Calculated properties

the (001) chromium(II) telluride surface (Fm-3m) (17.2 Å thick) was studied in r²SCAN+rVV10, where its net moment equals 2.00 μB/atom.
Within DFT (LDA), a neutral germanium vacancy (V_Ge) (site 1 of 3) in Ge3Si3N8 (Pm) (28-atom simulation cell) is found to have a mean outward shift of the defect site's first shell of neighbours of 0.065 Å and a largest shift of a host atom of 0.121 Å.
The (11-20) surface of barium aluminum silicide BaAlSi (P-6m2) (10.7 Å thick) was studied in DFT-PBEsol, where its surface energy equals 0.93 J/m2.
Within PET-OMat-S (machine-learned potential), the (001) rock-salt yttrium(III) nitride surface (7.3 Å thick) is found to have a surface energy of 1.02 J/m2.